DFT results

formula & space group & theory & formation energy [eV/atom] \\
\hline
triclinic SrCuC & P$\bar{1}$, No. 2 & r²SCAN & -0.09 \\
Cr2SnBi4 & P3m1 & r²SCAN+rVV10 & 0.17 \\